{"formula": "InGaZnO4", "sg": "P2/m, no. 10", "case": "substitutional S impurity at the O site, Ga and Zn ordered in rows, charge +1, spin 1/2, on the O site with 2 Ga and 2 Zn at a mean 2.03 Å, about Cs symmetry, nucleus: Zn with 4 O at 1.91 to 2.02 Å and 1 S at 2.46 Å, 2.46 Å from the atom with the most spin", "xc": "HSE06", "remark": "this charge is never the stable one; the isotropic part lacks core polarization", "principal ⁶⁷Zn hyperfine value (smallest in size) [MHz]": -21.3, "principal ⁶⁷Zn hyperfine value (middle in size) [MHz]": -37.5, "principal ⁶⁷Zn hyperfine value (largest in size) [MHz]": -39.0}
{"formula": "wurtzite ZnO", "sg": "P63mc", "case": "N on O's site, charge +2, spin 1/2, about Cs symmetry, nucleus: Zn with 4 O at 1.92 to 2.00 Å, 2.68 Å from the atom with the most spin", "xc": "HSE06", "remark": "this charge is never the stable one; the isotropic part lacks core polarization", "principal ⁶⁷Zn hyperfine value (smallest in size) [MHz]": -4.82, "principal ⁶⁷Zn hyperfine value (middle in size) [MHz]": -5.12, "principal ⁶⁷Zn hyperfine value (largest in size) [MHz]": -6.27}
{"formula": "diamond cubic Si", "sg": "Fd-3m", "case": "Zn on Si's site next to interstitial F, charge 0, spin 1/2, about Cs symmetry, nucleus: Zn with 1 F at 2.07 Å and 3 Si at 2.32 to 2.51 Å, part of the defect, 2.51 Å from the atom with the most spin", "xc": "HSE06", "remark": "the isotropic part lacks core polarization", "principal ⁶⁷Zn hyperfine value (smallest in size) [MHz]": -6.16, "principal ⁶⁷Zn hyperfine value (middle in size) [MHz]": -40.7, "principal ⁶⁷Zn hyperfine value (largest in size) [MHz]": -43.0}